DFT results

Compound	Space group	Case	Theory	Magnetic moment per atom [Bohr magnetons per atom]
KTiSe2	R3m	-	DFT (PBE)	0.23
iron triantimonide skutterudite	-	uniaxial strain ∥ [111]: -1.6%	DFT (PBE)	0.25